Hf2Zr2Pt3Au (Pmm2, No. 25) by DFT-r2SCAN → mass density 14.39 g cm⁻³, average nearest-neighbour interatomic distance 2.748 angstrom
Nb2Ir3Co3 (P-6m2, No. 187) by DFT-r2SCAN → cell volume per atom 14 Å3/atom
YNi2B2 (Fddd) by r²SCAN+SOC → DOS within ~0.2 eV of E_F 0.503 states/eV per atom
GaAl2As3 (P3m1, No. 156) by DFT-r2SCAN (remark: doubtful) → effective mass of electrons 0.11 m₀
PtPd2Zn6 (C2/m, No. 12) by DFT-PBEsol → cell volume per atom 14 Å3/atom
tellurium hexafluoride (Im-3m, No. 229), pressurized to 6 GPa by DFT (LDA) → calculated energy band gap 4.3 eV
BiGa2FeO6 (R3) by r²SCAN+rVV10 (remark: not the ground state) → effective mass of electrons 3.76 m₀
Pt5Ni4Co (P4/mmm, No. 123) by PET-OMat-S (machine-learned potential) → bulk elastic modulus 202 GPa